First-principles data

With r2SCAN, we obtain for Si on In's site next to Ti on In's site in bixbyite In2O3 [Ia-3] (charge +2, C1 symmetry) a mean distance from Si to 4 O neighbours (for the defect's Si) of 1.690 Å and a net spin moment of 0 μB. Calculations on aluminum replacing hafnium neighboring silicon replacing hafnium (Al<sub>Hf</sub>–Si<sub>Hf</sub>) in ordered Hf<sub>0.5</sub>Zr<sub>0.5</sub>O<sub>2</sub> [Pc, no. 7] (polar orthorhombic phase, Hf and Zr in alternate (001) planes, charge -1, C1 symmetry) with HSE06 at r2SCAN's lattice yield a mean distance from Si to 4 O neighbours (for the defect's Si) of 1.654 Å. With HSE06 at r2SCAN's lattice, we obtain for silicon replacing gallium neighboring an oxygen interstitial (Si<sub>Ga</sub>–O<sub>i</sub>) in β-gallium oxide [C2/m, no. 12] (charge +1, at a 4-fold site of Ga and a 3-fold site of O, Cs symmetry) a mean distance from Si to 4 O neighbours (for the defect's Si) of 1.633 Å and a bond length O-O (at the defect) of 1.403 Å. With PBEsol at r2SCAN's lattice, we obtain for silicon replacing yttrium (Si<sub>Y</sub>) in C-type yttrium oxide (charge +2, C1 but nearly C2 symmetry) a mean distance from Si to 4 O neighbours (for the defect's Si) of 1.696 Å.